Simulation summary

Compound; Symmetry; Case; Functional; Remark; Total magnetic moment difference (cell with one vacancy minus perfect cell) [μ_B]
rhombohedral Co21Cu6Al25Ge2; R-3m; V_Co^{0} defect; r2SCAN; -; 0.39
monoclinic Nb20Co3Pt6Al; Pm; V_Co^{0} defect; r2SCAN; -; 1.05
tetragonal Sr2CrWO8; I-4; V_O^{0} defect; r2SCAN; -; 2
tetragonal Na2FeAlO4; I-4; V_O^{0} defect; r2SCAN+U; -; -2
cubic copper tantalum telluride; P-43m; V_Te^{0} defect; r2SCAN; -; 0.00
hexagonal RbCdAs; P63/mmc; V_Cd^{0} defect; r2SCAN+rVV10; -; 0.00
NbNi2Pd; I4/mmm; neutral Nb vacancy; r2SCAN+rVV10; -; 0.00
rhombohedral NiHfO3; R-3; V_O^{0} defect; r2SCAN+U; -; 0.00
monoclinic Pr2MgPdO6; P21/c; V_O^{0} defect; r2SCAN; 4f moments left out; 0.00
orthorhombic Sr5Ge2Te2; Cmce; V_Te^{0} defect; r2SCANh; -; 0.00
monoclinic Mg2Nb2O7; C2/m; V_O^{0} defect; HSE06; -; 0.00
cubic sodium tungstate; -; V_O^{0} defect; r2SCAN+U; -; 0.00
tetragonal ordered In0.5Ga0.5As; P-42c; V_In^{0} defect; r2SCAN; -; 1.69
cubic nickel orthosilicate; Fd-3m; V_O^{0} defect; r2SCAN+U; -; 0.00
Zn23BeS23; P1; neutral Zn vacancy; LDA; -; 0.00
tetragonal Be4ThN4; P4/nbm; V_N^{0} defect; r2SCAN; -; 1
rhombohedral GeSbTe3; R-3; V_Sb^{0} defect; r2SCAN+rVV10; -; 0.00
monoclinic Al13TiO7N9; Pm; V_N^{0} defect; r2SCAN; -; 1
trigonal K2W7N12; P-31m; V_N^{0} defect; r2SCAN; -; 0.00
27H-silicon carbide; -; V_Si^{0} defect; r2SCAN; -; 0.22
hexagonal Ba2AgAsSe; P63/mmc; V_Ag^{0} defect; r2SCAN+rVV10; -; 0.00
Mn4ScN5; P3m1; neutral N vacancy; r2SCAN; -; 0.95
rhombohedral Sr6YPd17; R3m; V_Pd^{0} defect; r2SCAN; -; 0.00
cubic Y4AlSe3; Pm-3m; V_Se^{0} defect; r2SCAN; -; 0.00